First-principles data

ordered In₀.₅Al₀.₅P [P4̄m2], neutral missing P atom, 32-atom supercell, referenced to the pure elements | GGA-PBEsol | defect formation enthalpy ΔH_f: 3.31 eV
Rb₃AuO₂ [R3̄c], neutral missing O atom, 24-atom supercell, referenced to the pure elements | PBEsol+D3(BJ) (remark: doubtful: it includes the strain energy of another functional's geometry) | defect formation enthalpy ΔH_f: 3.76 eV
delta-titanium hydride [Fm3̄m], neutral C interstitial defect, 48-atom supercell, Ti-rich conditions | r²SCAN | defect formation enthalpy ΔH_f: 1.91 eV
Ba₃Si₄ [P4₂/mnm], neutral missing Si atom (8-fold site), 28-atom supercell, Ba-rich conditions | GGA-PBEsol | defect formation enthalpy ΔH_f: 0.23 eV
RhIrO₄ [Cmmm], neutral N interstitial defect, 24-atom supercell, referenced to the pure elements | RPBE (remark: doubtful: it includes the strain energy of another functional's geometry) | defect formation enthalpy ΔH_f: 4.17 eV
PdNiGe [Pmn2₁], neutral missing Pd atom (site 2 of 2), 24-atom supercell, referenced to the pure elements | LDA (remark: doubtful: it includes the strain energy of another functional's geometry) | defect formation enthalpy ΔH_f: 1.08 eV
Ge2SnSiO8 [P1], neutral O vacancy (site 7 of 8), 36-atom cell, from the pure elements | GGA-PBEsol | defect formation enthalpy ΔH_f: 3.40 eV
delta-molybdenum mononitride [P6₃mc], neutral missing N atom (site 1 of 2), 32-atom supercell, N-rich conditions | r²SCAN | defect formation enthalpy ΔH_f: 1.94 eV